DFT results

formula, case, theory, remark, Ru 3d5/2 core-level binding energy relative to EF (calibrated against one experimental peak) [eV], Ru 3d5/2 BE shift from the substrate signal [eV]
clean Ru(0001), "surface Ru atom (bonded to 9 Ru, and to 2 C of the adsorbate; level with the adsorbate-free surface's top heavy atom) beside reacted PhSH (split into C6H5S (on Ru) and H (on Ru)), 0.99 nm⁻² coverage", RPBE ΔSCF on r²SCAN+rVV10 geometries, "its lab check passed, but had no case like this; other products may be lower", 279.76, -0.23